Computed values

| crystal | space group | theory | result |
|---|---|---|---|
| ReKCsF6 | P-31c | r²SCAN shifted to the HSE06 gap | zero-frequency electronic refractive index 1.43; optical permittivity ε_opt 2.04; refractive index at a wavelength of 589 nm 1.44; Δn (long-wavelength limit) 0.009; birefringence at 589 nm 0.010; Abbe number 70 |
| Rb4CdU3O12 | Im-3m | r²SCAN shifted to the HSE06 gap+SOC | zero-frequency electronic refractive index 2.01; optical permittivity ε_opt 4.03; refractive index at a wavelength of 589 nm 2.07; Abbe number 23; direct absorption onset at α = 1 μm⁻¹ 3.57 eV; calculated absorption onset relative to the band gap 0.13 eV |
| AmAl2Te4 | P4/nbm | r²SCAN+rVV10 shifted to the HSE06 gap | zero-frequency electronic refractive index 2.72; optical permittivity ε_opt 7.37; refractive index at a wavelength of 589 nm 3.09; Δn (long-wavelength limit) 0.154; birefringence at 589 nm 0.164; direct absorption onset at α = 1 μm⁻¹ 1.64 eV |
| C12H6Cl2N4O5 | P-1 | r²SCAN+rVV10 shifted to the HSE06 gap | zero-frequency electronic refractive index 1.90; optical permittivity ε_opt 3.60; refractive index at a wavelength of 589 nm 2.01; Δn (long-wavelength limit) 0.595; birefringence at 589 nm 0.751; Abbe number 8.1 |
| Mn3Tl4Cl10 | I4/mmm | r²SCAN+U+rVV10 shifted to the HSE06 gap | zero-frequency electronic refractive index 1.97; optical permittivity ε_opt 3.89; refractive index at a wavelength of 589 nm 2.02; Δn (long-wavelength limit) 0.016; birefringence at 589 nm 0.018; Abbe number 27 |
| BeSiO3 | Ibam | r²SCAN shifted to the HSE06 gap | zero-frequency electronic refractive index 1.56; optical permittivity ε_opt 2.44; refractive index at a wavelength of 589 nm 1.57; Δn (long-wavelength limit) 0.014; birefringence at 589 nm 0.014; Abbe number 94 |
| C16H17IO3 | P-1 | r²SCAN+rVV10 shifted to the HSE06 gap | zero-frequency electronic refractive index 1.73; optical permittivity ε_opt 3.00; refractive index at a wavelength of 589 nm 1.77; Δn (long-wavelength limit) 0.212; birefringence at 589 nm 0.236; Abbe number 31 |
| LuNaTe2 | P-3m1 | r²SCAN shifted to the HSE06 gap+SOC | zero-frequency electronic refractive index 2.61; optical permittivity ε_opt 6.81; refractive index at a wavelength of 589 nm 2.93; Δn (long-wavelength limit) 0.168; birefringence at 589 nm 0.315; direct absorption onset at α = 1 μm⁻¹ 2.66 eV |
| Sr5P4 | Cmce | r²SCAN+rVV10 shifted to the HSE06 gap | zero-frequency electronic refractive index 2.70; optical permittivity ε_opt 7.27; refractive index at a wavelength of 589 nm 3.15; Δn (long-wavelength limit) 0.035; birefringence at 589 nm 0.133; direct absorption onset at α = 1 μm⁻¹ 1.96 eV |
| AgCsF3 | I4/mcm | r²SCAN shifted to the HSE06 gap | zero-frequency electronic refractive index 2.24; optical permittivity ε_opt 5.01; refractive index at a wavelength of 589 nm 2.98; Δn (long-wavelength limit) 0.609; birefringence at 589 nm 1.468; direct absorption onset at α = 1 μm⁻¹ 2.11 eV |
| PbPa2O7 | R-3m | r²SCAN shifted to the HSE06 gap | zero-frequency electronic refractive index 2.48; optical permittivity ε_opt 6.14; refractive index at a wavelength of 589 nm 2.77; Δn (long-wavelength limit) 0.014; birefringence at 589 nm 0.124; direct absorption onset at α = 1 μm⁻¹ 2.47 eV |
| NbCa2Na3O6 | Fddd | r²SCAN shifted to the HSE06 gap | zero-frequency electronic refractive index 1.86; optical permittivity ε_opt 3.45; refractive index at a wavelength of 589 nm 1.90; Δn (long-wavelength limit) 0.025; birefringence at 589 nm 0.026; Abbe number 32 |